At the PBEsol level, YN (yttrium nitride) (Fm-3m) (constrained to the ScN lattice) shows a mean NN distance of 2.236 Å and an average of the 6 shortest interatomic distances from the Y site of 2.236 Å.